transition-state theory on r2SCAN+rVV10 gives the reaction O-H* + Ru(acac)3 → O-Ru(acac)2* + Hacac (Ru(acac)3 = tris(acetylacetonato)ruthenium) at a full inhibitor layer of (dimethylamino)trimethylsilane (bound by SiMe3(NMe2) + H* → SiC3H9* + C2H7N; 0.7 per nm²) on methylated amorphous SiO2 (a model of SiOCH), with 2.8 Si-CH3 and 1.4 OH per nm² (1.45 nm² cell, gas at 10 Pa) (remark: not checked against measurements; an unconfirmed saddle; one patch of a glass that a learned potential made; the slab may have a lower form; with estimated vibrations) a lg(k_rev/s⁻¹), T = 250 °C of 12.4 and a log10 of the reaction probability per surface collision at 250 °C of -17.1.

RPBE on r2SCAN geometries gives Si_Ta substitutional defect in amorphous Ta50Si20N30 (mean value over the sites sampled) (remark: not checked against measurements; a learned potential made the glass; some hops end in hardly any well; sites were chosen for an easy hop of the host's atom) an Em into a neighbouring V_Ta of 0.62 eV.